HSEsol+SOC predicts that the (001) surface of Y2PtSi in P21/m (21.9 Å film) has a density of electronic states g(E) within roughly 0.2 eV on either side of the Fermi level of 0.252 states/eV per atom.

r²SCAN predicts that the (11-20) surface of Hf2ZrTiN4 in R-3m (6.3 Å film) (remark: doubtful) has a density of electronic states g(E) within roughly 0.2 eV on either side of the Fermi level of 0.518 states/eV per atom.

BEEF-vdW predicts that the CoNi(11-20) surface in P-6m2, no. 187 (film thickness 7.4 Å) has a density of electronic states g(E) within roughly 0.2 eV on either side of the Fermi level of 1.442 states/eV per atom, a spin polarization around the Fermi energy of -82.38 % and a largest single-site spin moment (m_max) of 1.939 μB.

PBEsol predicts that a slab cut parallel to the (110) plane of ThSe (thorium monoselenide) (about 10 Å thick, with hafnium in place of the outermost thorium) has a density of electronic states g(E) within roughly 0.2 eV on either side of the Fermi level of 0.822 states/eV per atom.